DFT results

* titanium iridium boride TiIr3B4 (space group P6_3/m): DFT (r2SCAN) reflectivity at 450 nm 48 %, reflectivity at 550 nm 50 %, reflectivity at 633 nm 52 %, reflectivity at 650 nm 52 %
* La2Ni4GeP3 (space group P-4m2): DFT (r2SCAN) reflectivity at 450 nm 43 %, reflectivity at 550 nm 44 %, reflectivity at 633 nm 47 %, reflectivity at 650 nm 46 %
* nickel zinc carbide Ni3ZnC (space group Pm-3m): DFT (r2SCAN) reflectivity at 450 nm 40 %, reflectivity at 550 nm 47 %, reflectivity at 633 nm 50 %, reflectivity at 650 nm 50 %
* CaRh6SiP3 (space group P-6m2): DFT (r2SCAN) reflectivity at 450 nm 52 %, reflectivity at 550 nm 49 %, reflectivity at 633 nm 52 %, reflectivity at 650 nm 52 %
* Sr3Pt4In2 intermetallic (space group C2/m): DFT (r2SCAN) reflectivity at 450 nm 42 %, reflectivity at 550 nm 50 %, reflectivity at 633 nm 53 %, reflectivity at 650 nm 54 %
* calcium nickel silicide CaNi2Si (space group Cmcm): DFT (r2SCAN) reflectivity at 450 nm 49 %, reflectivity at 550 nm 54 %, reflectivity at 633 nm 55 %, reflectivity at 650 nm 55 %
* TbPtSn intermetallic (space group Pnma): DFT (r2SCAN) reflectivity at 450 nm 40 %, reflectivity at 550 nm 43 %, reflectivity at 633 nm 48 %, reflectivity at 650 nm 48 %
* LaMgNiCd intermetallic (space group Cmc2_1): DFT (r2SCAN) reflectivity at 450 nm 59 %, reflectivity at 550 nm 61 %, reflectivity at 633 nm 57 %, reflectivity at 650 nm 56 %
* Zr3Rh2PdZn3 intermetallic (space group P-62m): DFT (r2SCAN) reflectivity at 450 nm 52 %, reflectivity at 550 nm 54 %, reflectivity at 633 nm 52 %, reflectivity at 650 nm 53 %
* LaMg2Al9 intermetallic (space group R-3m): DFT (r2SCAN) reflectivity at 450 nm 76 %, reflectivity at 550 nm 76 %, reflectivity at 633 nm 76 %, reflectivity at 650 nm 76 %
* Th6As2P3S (space group C2/m): r²SCAN+rVV10 reflectivity at 450 nm 24 %, reflectivity at 550 nm 18 %, reflectivity at 633 nm 32 %, reflectivity at 650 nm 37 %
* Ca4Zn3Si (space group Pmm2): DFT (r2SCAN) reflectivity at 450 nm 44 %, reflectivity at 550 nm 54 %, reflectivity at 633 nm 63 %, reflectivity at 650 nm 65 %
* Ni5CuZn6 intermetallic (space group Cmmm): DFT (r2SCAN) reflectivity at 450 nm 39 %, reflectivity at 550 nm 53 %, reflectivity at 633 nm 61 %, reflectivity at 650 nm 63 %
* yttrium rhodium phosphide Y3Rh7P2 (space group Cmmm): DFT (r2SCAN) reflectivity at 450 nm 55 %, reflectivity at 550 nm 58 %, reflectivity at 633 nm 59 %, reflectivity at 650 nm 59 %
* Ca3PdZn3 intermetallic (space group C2/m): DFT (r2SCAN) reflectivity at 450 nm 62 %, reflectivity at 550 nm 64 %, reflectivity at 633 nm 69 %, reflectivity at 650 nm 71 %
* manganese indium chromium sulfide MnInCr4S8 (space group F-43m): DFT (r2SCAN) reflectivity at 450 nm 32 %, reflectivity at 550 nm 28 %, reflectivity at 633 nm 26 %, reflectivity at 650 nm 26 %